Ta at the (11-21)[1-100] symmetric tilt boundary in hexagonal close-packed Ru, on Ru sites, solute coverage 2.39 atoms/nm² by r2SCAN + Landauer transport (remark: this method missed its lab check on pure metals' clean boundaries; may not be converged) → added area-specific resistance vs. the undoped boundary 0.101 fΩ m², areal resistance 0.497 fΩ m², 1 − T̄ (T̄ = mean electron transmission probability) 43.8 %, specific Landauer conductance (per unit area) 0.8810 ×10¹⁵ S/m²
interstitial O at an asymmetric Σ33 GB in bcc Mo, 33.6° (-2 -13 5)/(-3 -3 2), site ranked 86 of 90 by stability with a machine-learned interatomic potential (1 = most stable), 0.72 solute atoms/nm² by r2SCAN + Landauer transport (remark: this method missed its lab check on pure metals' clean boundaries) → added area-specific resistance vs. the undoped boundary 0.115 fΩ m², areal resistance 0.953 fΩ m², mean reflection coefficient for electrons arriving from the (-2 -13 5) grain 54.0 %, mean reflection coefficient for electrons arriving from the (-3 -3 2) grain 53.3 %, specific Landauer conductance (per unit area) 0.5628 ×10¹⁵ S/m²
RuAl (CsCl prototype) with Al replaced by Ti at the Σ5 [001](310) STGB, with 1.18 solute atoms per square nanometre by r2SCAN + Landauer transport (remark: this method missed its lab check on pure metals' clean boundaries; the solute hardly binds there; the solute's site lies off the boundary plane; may not be converged) → added area-specific resistance vs. the undoped boundary 0.030 fΩ m², areal resistance 2.42 fΩ m², 1 − T̄ (T̄ = mean electron transmission probability) 76.0 %, specific Landauer conductance (per unit area) 0.3141 ×10¹⁵ S/m²
S at the Σ11 (113)[1-10] symmetric tilt grain boundary in fcc Rh, interstitial impurity, 2.78 impurity atoms per nm² by LAK + Landauer transport (remark: the same calculation in r2SCAN missed its lab check on pure metals' clean boundaries; may not be converged) → added area-specific resistance vs. the undoped boundary 0.126 fΩ m², areal resistance 0.312 fΩ m², 1 − T̄ (T̄ = mean electron transmission probability) 42.6 %, specific Landauer conductance (per unit area) 1.368 ×10¹⁵ S/m²
silver at a Σ5 coincidence-site-lattice symmetric tilt boundary in fcc Cu, (210) plane and [001] tilt axis, on Cu sites, solute coverage 1.17 atoms/nm² by r2SCAN + Landauer transport (remark: this method missed its lab check on pure metals' clean boundaries) → added area-specific resistance vs. the undoped boundary 0.014 fΩ m², areal resistance 0.156 fΩ m², 1 − T̄ (T̄ = mean electron transmission probability) 15.3 %, specific Landauer conductance (per unit area) 0.9797 ×10¹⁵ S/m²
interstitial O at the Σ9 (221)[1-10] symmetric tilt grain boundary in CsCl-type NiAl, 4.06 solute atoms per nm² by PBEsol + Landauer transport (remark: the same calculation in r2SCAN missed its lab check on pure metals' clean boundaries; a lower structure may exist; may not be converged) → added area-specific resistance vs. the undoped boundary 0 fΩ m², areal resistance 1.06 fΩ m², 1 − T̄ (T̄ = mean electron transmission probability) 52.9 %, specific Landauer conductance (per unit area) 0.5003 ×10¹⁵ S/m²